Calculations on orthorhombic RaAlInTe4 [I222, No. 23] (+1.2% [100] uniaxial strain) with HSE yield a length of lattice vector a of 7.041 Å, a lattice constant b of 8.728 Å, a c lattice constant of 8.852 Å, a ρ_calc of 5.362 g/cm^3, a mean NN distance of 2.818 Å and a minimum distance from Ra to its nearest neighbors of 3.706 Å.

With PET-OMAD-S (machine-learned potential), we obtain for orthorhombic Al3GaP2As2 [Pmm2, No. 25] a formation energy from the elements of -0.46 eV per atom.

With GGA-PBEsol, we obtain for Ca2AuBi [Fm-3m] (-2.25% biaxial strain in the (001) plane, other dimensions held) (remark: without LO-TO splitting) a highest Γ-point phonon frequency of 190 cm^-1.

With TASK, we obtain for rhombohedral Pb6HgSe3Te4 [R3m, No. 160] an electron effective mass m* of 0.70 mₑ.